Simulation summary

DFT-HSE06 predicts that orthorhombic calcium thiosilicate (Ama2, No. 40) has a theoretical least direct gap of 4.28 eV.
DFT-r2SCAN predicts that hexagonal gallium metaphosphate (P-6c2, No. 188) has a volume of 13.4 Å³/atom.
DFT-PBE predicts that TaWB2 (Pmmn) has a density of 14.71 g/cm³, a cohesive energy of 7.85 eV/atom and a states at Fermi level of 0.33 per eV per atom.
r2SCAN+rVV10 predicts that orthorhombic K2P2S6 (Immm, No. 71) has a magnetic moment of 0.00 μB/atom.
DFT-HSE06 predicts that rhombohedral SrMg4S5 (R-3m, No. 166) has a theoretical least direct gap of 4.04 eV.
DFT-PBE gives MgZnO2 (I41/amd) a bulk modulus of 157 GPa.
DFT-PBE predicts that cubic lanthanum hexaboride (Pm-3m, No. 221) has a shear modulus of 130 GPa and a Young's modulus of 312 GPa. Experimentally, LaB6 (Pm-3m) has a Young's modulus of 402 GPa.
DFT-PBE predicts that rhombohedral V3P3N8 (R-3m, No. 166) (NSP calculation) has a density of 4.83 g/cm³, a cohesive energy of 5.36 eV/atom and a states at Fermi level of 0.34 per eV per atom.
PBE+D3 predicts that triclinic Si5N2Te2Cl10 (P1, No. 1) has a magnetic moment of 0.00 μB/atom.
DFT-r2SCAN predicts that tetragonal Ag7Fe2O2Cl9 (I4/mmm, No. 139) has a magnetic moment of 0.00 μB/atom.
DFT-HSE06 gives trigonal SrGe3As2O12 (P-3, No. 147) a formation energy of -1.69 eV/atom.
DFT-r2SCAN predicts that triclinic NaMoF4 (P-1, No. 2) has a formation energy of -2.75 eV/atom.